DFT results

## MgV₄S₈ (F-43m, No. 216)
r2SCAN meta-GGA results
bulk modulus: 72 GPa

## Rb₃Au₃As₂ (R-3m, No. 166)
r2SCAN+rVV10 results
bulk modulus: 26 GPa

## La₄Bi₃Te (I4/mmm, No. 139)
r2SCAN meta-GGA results
bulk modulus: 53 GPa

## Sr₅Bi₂Sb₂ (Cmce, No. 64)
r2SCAN+rVV10 results
bulk modulus: 34 GPa

## PdSe₂ (C2/c, No. 15)
r2SCAN+rVV10 results
bulk modulus: 59 GPa

## Cu2MgSiTe3S (Cm)
r2SCAN meta-GGA results
bulk modulus: 58 GPa

## Zr4RhGa (I422)
r2SCAN meta-GGA results
bulk modulus: 126 GPa

## FeIrO₄ (Cmmm, No. 65)
r2SCAN+U results
bulk modulus: 225 GPa

## WSi (P2₁3, No. 198)
r2SCAN meta-GGA results
bulk modulus: 249 GPa

## Fe2TiO5 (C2/c)
r2SCAN meta-GGA results
bulk modulus: 203 GPa

## Zn₃TeSe₂ (Cc, No. 9)
r2SCAN+rVV10 results
bulk modulus: 62 GPa

## ordered Ge₀.₅Si₀.₅O₂ (C222₁, No. 20)
r2SCAN meta-GGA results
bulk modulus: 19 GPa